Simulation summary

formula	space group	functional	result
CsRbSnBr$_6$	F$\bar{4}$3m	GGA-PBE	a-axis lattice constant 11.12 Å; calculated density 3.942 g/cm3; mean distance to the closest neighbouring atom 2.938 Å; avg. NN distance (Br) 2.653 Å
GeSi$_9$	Cm	r²SCAN	a-axis lattice constant 6.686 Å; cell length b 3.860 Å; lattice parameter c 15.91 Å